DFT results

crystal	symmetry	theory	remark	result
Zn5Se4I2	P-4m2	DFT (r2SCAN)	-	hole mass in the heaviest direction 7.17 mₑ; holes' distance to the next band at their edge 0.00 eV; electrons' least distance to the next band, among the states near their edge 1.04 eV; holes' least distance to the next band, among the states near their edge 0.00 eV; mean electron mass within the layers in r2SCAN 0.18 mₑ
Mg4O3(CN2)	R-3m	DFT (r2SCAN)	or more	hole mass in the heaviest direction 50 mₑ
CuAlCl4	P-42c	DFT (r2SCAN)	-	hole mass in the heaviest direction 14.56 mₑ; holes' distance to the next band at their edge 0.07 eV; electrons' least distance to the next band, among the states near their edge 1.23 eV; holes' least distance to the next band, among the states near their edge 0.00 eV; limited density-of-states mass of the electrons in r2SCAN 0.41 mₑ
monoclinic Cd<sub>3</sub>O<sub>6</sub>Te	P2<sub>1</sub>/c, monoclinic	r2SCAN+rVV10	-	hole mass in the heaviest direction 3.06 mₑ; holes' distance to the next band at their edge 0.05 eV; electrons' least distance to the next band, among the states near their edge 3.14 eV; holes' least distance to the next band, among the states near their edge 0.00 eV; distance from the electrons' edge to the other spin's 0.00 eV; distance from the holes' edge to the other spin's 0.00 eV
trigonal Bi<sub>2</sub>Mg<sub>2</sub>Pb	P-3m1, trigonal	r2SCAN+rVV10	-	hole mass in the heaviest direction 0.76 mₑ; holes' distance to the next band at their edge 0.27 eV; electrons' least distance to the next band, among the states near their edge 0.81 eV; holes' least distance to the next band, among the states near their edge 0.11 eV; mean mass of the heavier carrier 0.33 mₑ; contrast between the electrons' and the holes' directions 3.4
NaYS2	R-3m	DFT (r2SCAN)	-	hole mass in the heaviest direction 2.11 mₑ; holes' distance to the next band at their edge 0.00 eV; least vertical distance from the electrons' band to the next, near its edge 2.60 eV; holes' least distance to the next band, among the states near their edge 0.00 eV; distance from the electrons' edge to the other spin's 0.00 eV; distance from the holes' edge to the other spin's 0.00 eV
rhombohedral HfO<sub>3</sub>Pb	R3c, rhombohedral	DFT (r2SCAN)	-	hole mass in the heaviest direction 1.04 mₑ; holes' distance to the next band at their edge 0.57 eV; electrons' least distance to the next band, among the states near their edge 1.26 eV; holes' least distance to the next band, among the states near their edge 0.43 eV
alpha-GaLiO<sub>2</sub>	-	DFT (r2SCAN)	-	hole mass in the heaviest direction 1.71 mₑ; holes' distance to the next band at their edge 1.03 eV; electrons' least distance to the next band, among the states near their edge 2.93 eV; holes' least distance to the next band, among the states near their edge 0.11 eV; distance from the electrons' edge to the other spin's 0.00 eV; distance from the holes' edge to the other spin's 0.00 eV
tetragonal AsGa<sub>3</sub>P<sub>2</sub>	I-4m2, tetragonal	DFT (r2SCAN)	-	hole mass in the heaviest direction 0.414 mₑ; holes' distance to the next band at their edge 0.00 eV; complexity factor of the electrons 8.4
rhombohedral MgN<sub>2</sub>Zr	R-3m, rhombohedral	DFT (r2SCAN)	-	hole mass in the heaviest direction 1.13 mₑ; holes' distance to the next band at their edge 0.00 eV; electrons' least distance to the next band, among the states near their edge 4.20 eV; holes' least distance to the next band, among the states near their edge 0.00 eV
CdCl2-type Cl<sub>2</sub>Mn	-	r2SCAN+rVV10	-	hole mass in the heaviest direction 3.58 mₑ; holes' distance to the next band at their edge 0.00 eV; electrons' least distance to the next band, among the states near their edge 0.00 eV; holes' least distance to the next band, among the states near their edge 0.00 eV
BaPbSi2O6	Cmcm	DFT (r2SCAN)	-	hole mass in the heaviest direction 35.71 mₑ; holes' distance to the next band at their edge 0.17 eV; electrons' least distance to the next band, among the states near their edge 0.29 eV; holes' least distance to the next band, among the states near their edge 0.00 eV; distance from the electrons' edge to the other spin's 0.00 eV; distance from the holes' edge to the other spin's 0.00 eV
rhombohedral NaO<sub>3</sub>Ta	R-3c, rhombohedral	r2SCAN+rVV10	-	hole mass in the heaviest direction 3.918 mₑ; holes' distance to the next band at their edge 0.11 eV; complexity factor of the electrons 12.5
FeGa2S4	P-3m1	DFT (r2SCAN)	-	hole mass in the heaviest direction 13.22 mₑ; holes' distance to the next band at their edge 0.04 eV; electrons' least distance to the next band, among the states near their edge 0.00 eV; holes' least distance to the next band, among the states near their edge 0.00 eV; distance from the electrons' edge to the other spin's 0.00 eV; distance from the holes' edge to the other spin's 0.00 eV
monoclinic AgS<sub>2</sub>Sb	C2/c, monoclinic	DFT (r2SCAN)	-	hole mass in the heaviest direction 0.75 mₑ; density-of-states mass of the holes 0.37 mₑ; holes' distance to the next band at their edge 0.40 eV; holes' least distance to the next band, among the states near their edge 0.32 eV; greatest mass of either carrier in any direction 1.46 mₑ
KLiIn2Sb2	P3m1	DFT (r2SCAN)	-	hole mass in the heaviest direction 1.01 mₑ; density-of-states mass of the holes 0.92 mₑ; holes' distance to the next band at their edge 0.67 eV; holes' least distance to the next band, among the states near their edge 0.53 eV
orthorhombic Ba<sub>2</sub>BiS<sub>4</sub>Tl	Cmmm, orthorhombic	r2SCAN+rVV10	-	hole mass in the heaviest direction 0.40 mₑ; holes' distance to the next band at their edge 0.86 eV; electrons' least distance to the next band, among the states near their edge 0.65 eV; holes' least distance to the next band, among the states near their edge 0.62 eV; mean mass of the heavier carrier 0.29 mₑ
cubic AlBa<sub>2</sub>O<sub>6</sub>Sb	Fm-3m, cubic	DFT (r2SCAN)	-	hole mass in the heaviest direction 1.81 mₑ; holes' distance to the next band at their edge 0.00 eV; least vertical distance from the electrons' band to the next, near its edge 3.45 eV; holes' least distance to the next band, among the states near their edge 0.00 eV; distance from the electrons' edge to the other spin's 0.00 eV; distance from the holes' edge to the other spin's 0.00 eV
trigonal Li<sub>2</sub>N<sub>2</sub>Zr	P-3m1, trigonal	DFT (r2SCAN)	-	hole mass in the heaviest direction 3.07 mₑ; holes' distance to the next band at their edge 0.00 eV; electrons' least distance to the next band, among the states near their edge 2.60 eV; holes' least distance to the next band, among the states near their edge 0.00 eV; distance from the electrons' edge to the other spin's 0.00 eV; distance from the holes' edge to the other spin's 0.00 eV
trigonal Ag<sub>3</sub>KS<sub>2</sub>	P-3m1, trigonal	r2SCAN+rVV10	-	hole mass in the heaviest direction 1.01 mₑ; holes' distance to the next band at their edge 0.00 eV; electrons' least distance to the next band, among the states near their edge 0.47 eV; holes' least distance to the next band, among the states near their edge 0.00 eV
tetragonal InS	P4<sub>1</sub>22, tetragonal	r2SCAN+rVV10	-	hole mass in the heaviest direction 0.76 mₑ; holes' distance to the next band at their edge 0.31 eV; electrons' least distance to the next band, among the states near their edge 0.00 eV; holes' least distance to the next band, among the states near their edge 0.04 eV; mean mass of the heavier carrier 0.35 mₑ; contrast between the electrons' and the holes' directions 13.3
LiMnSb	F-43m	DFT (r2SCAN)	-	hole mass in the heaviest direction 1.27 mₑ; holes' distance to the next band at their edge 0.10 eV; electrons' least distance to the next band, among the states near their edge 0.36 eV; holes' least distance to the next band, among the states near their edge 0.02 eV
rhombohedral BiI<sub>3</sub>	-	r2SCAN+rVV10	-	hole mass in the heaviest direction 2.15 mₑ; holes' distance to the next band at their edge 0.22 eV; electrons' least distance to the next band, among the states near their edge 0.08 eV; holes' least distance to the next band, among the states near their edge 0.00 eV
beta-CuGaO<sub>2</sub>	-	DFT (r2SCAN)	-	hole mass in the heaviest direction 32.68 mₑ; holes' distance to the next band at their edge 0.00 eV; least vertical distance from the electrons' band to the next, near its edge 3.19 eV; holes' least distance to the next band, among the states near their edge 0.00 eV
hexagonal Ge<sub>4</sub>O<sub>9</sub>Tl<sub>2</sub>	P6<sub>3</sub>/m, hexagonal	DFT (r2SCAN)	-	hole mass in the heaviest direction 2.68 mₑ; holes' distance to the next band at their edge 0.27 eV; electrons' least distance to the next band, among the states near their edge 0.76 eV; holes' least distance to the next band, among the states near their edge 0.04 eV; distance from the electrons' edge to the other spin's 0.00 eV; distance from the holes' edge to the other spin's 0.00 eV
Y4N2S3	P-3m1	r2SCAN+rVV10	-	hole mass in the heaviest direction 1.46 mₑ; holes' distance to the next band at their edge 0.19 eV; electrons' least distance to the next band, among the states near their edge 0.53 eV; holes' least distance to the next band, among the states near their edge 0.01 eV; limited density-of-states mass of the electrons 1.60 mₑ
tetragonal Cd<sub>2</sub>O<sub>7</sub>Si<sub>2</sub>Zn	P-42<sub>1</sub>m, tetragonal	DFT (r2SCAN)	-	hole mass in the heaviest direction 12.74 mₑ; holes' distance to the next band at their edge 0.07 eV; electrons' least distance to the next band, among the states near their edge 2.83 eV; holes' least distance to the next band, among the states near their edge 0.00 eV; distance from the electrons' edge to the other spin's 0.00 eV; distance from the holes' edge to the other spin's 0.00 eV
1T-CCl<sub>2</sub>Sc<sub>2</sub>	-	r2SCAN+rVV10	-	hole mass in the heaviest direction 44.74 mₑ; holes' distance to the next band at their edge 0.00 eV; electrons' least distance to the next band, among the states near their edge 2.95 eV; holes' least distance to the next band, among the states near their edge 0.00 eV; distance from the electrons' edge to the other spin's 0.00 eV; distance from the holes' edge to the other spin's 0.00 eV
Ga2Al2SbAs3	Fmm2	r2SCAN+rVV10	-	hole mass in the heaviest direction 0.57 mₑ; holes' distance to the next band at their edge 0.02 eV; electrons' least distance to the next band, among the states near their edge 1.37 eV; holes' least distance to the next band, among the states near their edge 0.00 eV; distance from the electrons' edge to the other spin's 0.00 eV; distance from the holes' edge to the other spin's 0.00 eV
tetragonal Bi<sub>2</sub>IrRhZr<sub>2</sub>	P-4m2, tetragonal	r2SCAN+rVV10	-	hole mass in the heaviest direction 0.56 mₑ; holes' distance to the next band at their edge 0.00 eV; electrons' least distance to the next band, among the states near their edge 0.23 eV; holes' least distance to the next band, among the states near their edge 0.00 eV; mean mass of the heavier carrier 0.56 mₑ
orthorhombic H<sub>2</sub>ILi<sub>3</sub>O<sub>2</sub>	Pmmn, orthorhombic	r2SCAN+D4	or more	hole mass in the heaviest direction 50 mₑ
NaMnAs	P4/nmm	r2SCAN+rVV10	-	hole mass in the heaviest direction 10.54 mₑ; holes' distance to the next band at their edge 0.00 eV; electrons' least distance to the next band, among the states near their edge 0.00 eV; holes' least distance to the next band, among the states near their edge 0.00 eV